First-principles data

At the r2SCAN+rVV10 level, rhombohedral SeF6 (R-3, rhombohedral) shows a shear modulus of 7 GPa and a Young's modulus of 18 GPa.
According to r2SCAN, Li2CdGeS4 (I-4) has a density of 3.16 g/cm³, an energy above competing phases of 10 meV/atom and a cohesive energy of 3.48 eV/atom.
According to G0W0@r2SCAN (with r2SCAN's spin-orbit coupling added), BiSb3S6 (P21/m) has a calculated least direct gap by G0W0 with spin-orbit coupling of 1.65 eV and a calculated excess of the least direct gap over the band gap by G0W0 with spin-orbit coupling of 0.00 eV.
According to PBEsol+DMFT at 600 K with a fixed double counting, paramagnetic, tetragonal intermetallic BaNiSn3 (I4mm, tetragonal) has a paramagnet's gap by DMFT of 0.0 eV, a mass enhancement by DMFT of 1.10, an electronic heat capacity coefficient γ by DMFT, per formula unit of 4.8 mJ/(mol K²), a largest instantaneous local moment along one axis by DMFT of 0.94 μB and a paramagnet's largest lasting local moment along one axis by DMFT of 0.04 μB.
According to G0W0@HSE06 with spin-orbit coupling, Bi2Sn3Te6 (R-3m) has an inversion energy by G0W0 (negative if inverted) of 0.05 eV and a margin of the class by G0W0 of 0.05 eV.
According to r2SCAN, NbNi (Cmcm) has a volume of 14.4 Å³/atom.
At the r2SCAN level, HfPdGa2 (Cmcm) shows a calculated band gap of 0.00 eV.
According to r2SCAN, the (10-10) surface of YCo3GeB (P6/mmm) has a surface energy of 2.25 J/m2.
According to r2SCAN+U, orthorhombic strontium vanadium oxide (SrV2O5) (Pmmn, orthorhombic) has a density of 4.19 g/cm³ and an energy above competing phases of -1 meV/atom.
According to HSE06, monoclinic sodium silver sulfide (NaAgS5) (P2/c, monoclinic) has a calculated band gap of 2.29 eV.
According to diffusion Monte Carlo on cohesion (with LDA's fixed nodes), monoclinic Na2P2S6 (P21/m, monoclinic) has a cohesive energy by diffusion Monte Carlo of 3.32 eV per atom.
According to r2SCAN+U, the (01-15) face of rhombohedral magnesium nickel oxide (MgNi4O8) (R-3m, rhombohedral) (remark: may be polar) has a surface energy of 1.14 J/m2.